| crystal | space group | system | method | remark | volume [A^3/atom] |
|---|---|---|---|---|---|
| monoclinic CaCdMg2S4 | Cm | - | r2SCAN | - | 25.3 |
| tetragonal Co2Fe5MnNi2 | P4/mmm | -2% uniaxial strain along [100] | PBEsol | - | 10.9 |
| MnPtCu | P3m1 | - | PBE | not the ground state | 14.2 |
| cubic C4VZr3 | Pm-3m | - | PET-OMat-S (machine-learned potential) | - | 12.1 |
| trigonal Ga3InSSe3 | P3m1 | at 4.5 GPa | MACE-MPA-0+D3(BJ) (machine-learned potential) | - | 22.3 |
| Hf6BSnSi | P-6 | - | revPBE | - | 19.4 |
| orthorhombic AuBiBr4 | Cmmm | - | PBE+D3(BJ) | - | 32.7 |
| cubic AlGeMn3 | Pm-3m | at 10 GPa | LDA | doubtful | 14.6 |